According to HSE, the (Ga_As + Te_As) complex in zinc blende GaAs (#216) (charge 0, spin 1/2, about Cs symmetry, nucleus: Ga with 4 As at 2.46 Å, 6.18 Å from the atom with the most spin) (remark: the isotropic part lacks core polarization) has an isotropic hyperfine parameter a(⁶⁹Ga) of 43.0 MHz and a Ga-69 dipolar hyperfine constant A_dip (A∥ = A_iso + 2A_dip) of 7.34 MHz.

According to DD-PBE0 on HSE06 geometries, the (Be_Ga + Fe_Ga) complex in wurtzite GaN (charge -1, spin 5/2, about C1 symmetry, nucleus: Ga with 4 N at 1.93 to 1.97 Å, 3.12 Å from the atom with the most spin, mean of 2 alike) (remark: the isotropic part lacks core polarization) has an isotropic hyperfine parameter a(⁶⁹Ga) of 10.1 MHz and a Ga-69 dipolar hyperfine constant A_dip (A∥ = A_iso + 2A_dip) of 1.15 MHz.